Simulation summary

With transition-state theory on r2SCAN+rVV10, we obtain for one NH3 molecule in GeS2 glass (at one cell's bottleneck, centred 2.67 Å from the nearest atom of the undisturbed glass, closest contact H to S 2.60 Å) (remark: not checked against measurements; a learned potential made the glass; one of the path's saddles is unconfirmed, so the barrier may be too low; a lower path may be missing; uncertain by an order of magnitude or more; a real film may be far more permeable) a log₁₀ gas permeability in mol·m/(m²·s·Pa), that cell, dilute limit, 200 °C of -14.8 and a log₁₀ gas permeability in mol·m/(m²·s·Pa), that cell, dilute limit, 400 °C of -14.6.
With r2SCAN ΔSCF, we obtain for a Ga atom (neighbours O at 1.83, 1.84, 1.85 and 1.88 Å; nearest metal Ga at 2.96 Å; 2.44 Å from the defect) at interstitial H (charge +1; as a hydroxyl; nearest metals Ga at 2.4 Å, Ga at 2.4 Å, Ga at 2.8 Å, Zn at 2.9 Å and Ga at 3.0 Å) in amorphous Ga-Zn oxide (Ga:Zn = 5:1) (remark: not checked against measurements; a learned potential made the glass; without the cell's charged background, about 0.2 eV higher per unit of positive charge) a Ga 2p core-level shift (CLS) from the mean Ga binding energy in the pristine film of 0.56 eV.
Calculations on SiMe3Cl adsorbed on bare amorphous HfO2 (coverage 0.84 per nm², intact) with r2SCAN+rVV10 (remark: one small patch, and a learned potential made the glass; at best metastable, as a reacted form is lower in r2SCAN+rVV10) yield a total Bader charge summed over the adsorbate atoms, net of nuclear charge of 0.07 e and a ΔE_vac on adsorption of -0.95 eV.
Calculations on a free-standing [0001] NW (diameter 0.59 nm) of trigonal Al3Ni2 in P-3m1 (10 atoms per repeat, as Al6Ni4) with r2SCAN (remark: this method missed its lab check on elements' work functions; counted from a Fermi level inside its gap) yield an electron work function of 4.39 eV.